Simulation summary

Crystal, Symmetry, System, experiment, Functional, Remark, Result
rhombohedral AlBi2RuO6, R-3, -, -, PBEsol, -, lowest zone-centre optic mode frequency (negative when imaginary) 94.10 cm-1
tetragonal Cu2EuSi2, I4/mmm, pressurized to 8 GPa, -, rMS-RPBEl, -, total magnetic moment per atom 1.34 μ_B/atom
orthorhombic ordered MgS0.25Se0.75, Amm2, -, -, HSE06, -, lattice constant a 4.151 Å; cell parameter along the b axis 8.307 Å; c-axis length 11.74 Å; density ρ 3.004 g/cm3; average nearest-neighbor distance 2.514 Å; minimum first-shell distance around Se 2.550 Å
Co4CuPt3, Cm, -, -, MS-B86bl, -, N(E) within ~0.2 eV of EF 0.631 states/eV per atom; degree of spin polarisation around EF -52.21 %; largest local spin magnetic moment μ_spin 2.014 μB
BiFeO3, P4mm, -1.2% uniaxial strain along [110], "unstrained BiFeO3 (rhombohedral R3c): density 8.33 g/cm³ (powder, X-ray density, XRD Rietveld)", r2SCAN+rVV10, -, lattice constant a 3.693 Å; c-axis length 4.728 Å; density ρ 8.056 g/cm3; average nearest-neighbor distance 1.982 Å; minimum first-shell distance around Fe 1.836 Å; longest Fe–neighbour distance in the first coordination sphere 1.966 Å
Al6Se5S, P3m1, at 1 GPa, -, HSE06+D3, -, calculated Eg (direct) 3.138 eV; directional harmonic mean hole mass ⟨1/mh*⟩⁻¹ 0.473 m_e
orthorhombic PbInPt10, Pmmm, -, -, r²SCAN, -, θD from the mean sound velocity 205.1 K
tetragonal CrSi2, P4/mmm, -, -, PBEsol+SOC, not the ground state, total magnetic moment per atom 0.49 μ_B/atom
NaNbWO6, P-421m, -, -, r²SCAN, doubtful, CBM effective mass 0.90 m_e
monoclinic Al2Ru2Ce2C, C2/m, under uniaxial strain of -1.5% in the [100] direction, -, PBEsol, -, N(E) within ~0.2 eV of EF 1.749 states/eV per atom; degree of spin polarisation around EF 46.23 %; largest local spin magnetic moment μ_spin 0.364 μB; strain-induced change in total energy 0.696 meV/atom; axial stress under uniaxial loading (tensile positive) -0.961 GPa
orthorhombic RuW4MoTa6, Imm2, -, -, r2SCAN+rVV10, doubtful: it includes the strain energy of another functional's geometry, enthalpy of formation -0.20 eV per atom
orthorhombic TiZrSi, Pnma, using the ZrNiSi cell parameters, -, PBEsol, -, N(E) within ~0.4 eV of EF 0.857 states/eV per atom